Calculated properties

[r²SCAN+D3(BJ)-ATM] HfSTe, 2D slab: average two-dimensional elastic modulus E2D = 66.77 N/m
[PET-MAD-S 1.6 (machine-learned potential)] tin selenide, 2D slab (remark: doubtful: it relaxed to a cell whose proportions differ from the given one's by over 8%): average two-dimensional elastic modulus E2D = 19.13 N/m